DFT results

When the reaction O-H* + Hf(MeCp)2Me(OMe) → O-Hf(MeCp)2(OMe)* + CH4 (Hf(MeCp)2Me(OMe) = methoxo(methyl)bis(methylcyclopentadienyl)hafnium) at a full inhibitor layer of ethanol (bound by EtOH + OH* → C2H5O* + H2O; 5.9 per nm²) on OH-terminated amorphous HfO2 (6.7 OH nm⁻²) (slab cell with a surface area of 1.19 nm²) is calculated with rev-vdW-DF2//r²SCAN+rVV10 (remark: not checked against measurements; a higher saddle may lie on the way; a surface atom is drawn up, over an unknown barrier; an unconfirmed saddle; one patch of a glass that a learned potential made), the transition-state energy (relative to the separated reactants) is 2.57 eV, the activation barrier (from the adsorbed state) is 3.28 eV and the shift of the transition-state energy by the inhibitor (inhibited less uninhibited surface, each at its best site) is 2.97 eV.